DFT results

Calculations on polar orthorhombic (Pca21) ZrO2 with Y on 3.12% of the cation sites and H on 1.56% of the anion sites (stress-free, one quasi-random Zr31YO63H cell, uniform polarization reversal with oxygen crossing the cation planes, through Pbcm) with r2SCAN+rVV10 (remark: not checked against measurements) yield a ferroelectric switching barrier of 127.4 meV per formula unit, a ΔE between final and initial polarization states, E_final − E_initial, with dopants kept on their original sites of 0.0 meV per formula unit and a P_s = ΔP/2 along the c axis of 66.1 μC/cm².
Calculations on Zr-site Ge complexed with O-site Cl in monoclinic zirconia (P2₁/c) (charge -1, on the O site with 3 Zr at 2.05 to 2.16 Å, atom: Ge with 4 O at 1.92 to 2.32 Å and 1 Cl at 2.49 Å, part of the defect) with PBEsol ΔSCF on r2SCAN geometries (remark: such values missed their lab check) yield a Ge 2p XPS chemical shift vs. Ge on the Zr site (q = 0) of -1.63 eV.
Calculations on Ir(100) with adsorbed BOC(CF₃)(CHC(CF₃)(O)) with RPBE//rev-vdW-DF2 (remark: the same calculation in rev-vdW-DF2 missed its lab check) yield an E_f vs. BH₃(g), H₂O(g), CH₄(g), HF(g) and H₂(g) of 9.11 eV.
With HISS, we obtain for a B interstitial defect in α-quartz silica (P3₂21) (overall spin moment 1 μB when the defect charge is 0, 0 μB when it is -1, metastable arrangement when it is -1) (remark: one charge is never the lowest (negative U); a lower electronic state was found; one vibration describes it poorly; such barriers missed their lab check, and real ones can be far lower) an electron capture barrier E_b (classical, CCD, initial charge state q = 0) of 0.02 eV, a Marcus electron-capture barrier, q = 0 of 0.01 eV and a non-radiative hole-capture barrier by Marcus theory, starting from charge state -1 of 1.89 eV.
Calculations on a free-standing wire, 0.62 nm across and running along [0001], of Pt₂Al₃ (P3̄m1) (longitudinal transport at 300 K, one 10-atom Al₆Pt₄ unit per period) with RPBE on rescaled r2SCAN geometries (remark: not checked against measurements) yield a ballistic conductance for a Fermi level shift of -0.2 eV of 2.09 G₀, a ballistic conductance for a Fermi level shift of -0.1 eV of 1.20 G₀, a ballistic conductance for a Fermi level shift of +0.1 eV of 0.489 G₀ and a ballistic conductance for a Fermi level shift of +0.2 eV of 1.32 G₀.
Calculations on subsurface interstitial Cl under the Ti(0001) surface (1.9 Cl atoms/nm², most stable site up to 2.15 Å deep) with RPBE on rescaled rev-vdW-DF2 geometries (remark: the same calculation in rev-vdW-DF2 missed its lab check on pure metals; magnetic, but relaxed without spin) yield an energy of absorption per Cl atom from HCl gas, releasing ½ H₂ gas (negative for exothermic uptake) of 1.01 eV and a ΔE relative to on-surface Cl of 3.43 eV.
With HSE06 hybrid DFT, we obtain for a Si dangling bond (backed by three Si, a centre of the Pb family) near the interface of Si4O5N2 on Si(001) (0.9 Å into the Si from interface 1, total charge -1, reaction: Si-H → bare Si + H in a nearby bond) (remark: one path at one site in one model; an end point may not be fully relaxed; the path dips below its end; the products have a lower arrangement; this method missed its lab check) an energy of the final state relative to the neutral passivated site alone and an electron at the conduction edge of Si of 2.41 eV.
With rev-vdW-DF2, we obtain for the band of the symmetric Mo-O stretch of O bonded to Mo and Ni (one mode per cell) at the reacting site after the step MoO2Cl2 → MoO2Cl* + Cl* on Ni(111) (clean) (cell covering 0.8 square nanometres) (remark: such values missed their lab check in r2SCAN+rVV10; the product may have lower forms) a harmonic wavenumber of 815 cm^-1.
With r2SCAN+rVV10, we obtain for monoclinic (P21/c) Hf0.25Zr0.75O2 with Ti on 3.12% of the cation sites (stress-free, one quasi-random Zr24Hf7TiO64 cell) a Born effective charge Z* of Ti (average) of 5.16 e, a Born effective charge Z* of Zr (average) of 5.29 e, a Born effective charge Z* of Hf (average) of 5.22 e and a Born effective charge Z* of O (average) of -2.64 e.
With r2SCAN meta-GGA, we obtain for an H that isn't a hydroxyl's at an O vacancy holding one H (charge 0; with one electron trapped on metals) in amorphous In-Zn oxide (In:Zn = 1:2) (remark: not checked against measurements; a learned potential made the glass; such forms are almost never the stable ones; most sites may ionize in a larger cell) a mean ¹H A_iso over 9 sites of 34 MHz, a lowest of 9 site values of the isotropic ¹H hyperfine parameter of 9.0 MHz, an isotropic ¹H HFCC (max. of 9 sites) of 138 MHz and a standard deviation (1σ) of the ¹H isotropic hyperfine coupling constant over 9 sites of 40 MHz.
With DD-r2SCAN, we obtain for N-site Se in AlN (aluminum nitride) (overall spin moment 0 μB when the defect charge is +1, 1 μB when it is 0) a mass-weighted displacement ΔQ between charge states +1 and 0 of 2.03 amu^½ Å and a maximum atomic displacement between charge states +1 and 0 of 0.20 Å.
With ωB97M-V/C-PCM//B3LYP-D4, we obtain for the aqueous cleavage of the Ge-S bond of Ge(OH)3-SGeH3 (a cluster model of sulfur-passivated germanium) by HF (3 further explicit waters, etchant at 1 mol/L, associative path) (remark: this method missed its lab check) a Gibbs energy of activation at 25 °C taken as the largest increase from the reactants or any preceding minimum of 63.6 kJ/mol and a log10 of the Eyring rate constant per bond (s⁻¹) at 25 °C and 1 M etchant of 1.6.
Calculations on Mg on B's site in h-BN (P63/mmc) (net spin 1 μB at charge 0 and 0 μB at charge -1) with DD-r2SCAN (remark: it has rearranged away from the named sites; from an extrapolated curve; such barriers missed their lab check, and real ones can be far lower) yield a classical hole-capture energy barrier from the crossing of the configuration-coordinate curves, initial charge -1 of 1.57 eV.
With PBEsol on HSE06 geometries, we obtain for Al-site Zr complexed with Al-site Ga in alpha-alumina (R3̄c) (charge 0, spin 1/2, about C1 symmetry, nucleus: Al with 6 O at 1.80 to 2.00 Å, 3.25 Å from the atom with the most spin) (remark: this charge is never the stable one; the isotropic part lacks core polarization) an a_iso(²⁷Al) of 15.8 MHz and a ²⁷Al anisotropic hyperfine constant b (A∥ = a + 2b) of 0.79 MHz.
With r2SCAN+rVV10, we obtain for a single P adatom on Pt(111) (remark: the program warned about an electronic state) a nearest-neighbour distance to Pt at the preferred adsorption site of 2.25 Å, a Δz from the clean surface's topmost atom, at the most stable binding site of 1.62 Å, a net atomic charge from Bader analysis at the most stable site of 0.49 e, a Hirshfeld spin moment (absolute value) of the adsorbed atom at its global-minimum adsorption site of 0.00 μ_B and a relative energy of the hcp site with respect to the fcc site of 0.072 eV.
With RPBE at r2SCAN's lattice, we obtain for O-site N in cubic yttrium oxide (charge +2, C1 symmetry, local vibrational mode: the only one, mainly a stretch of O-N) (remark: its lab check passed, but had no case like this) a harmonic wavenumber of 997 cm^-1.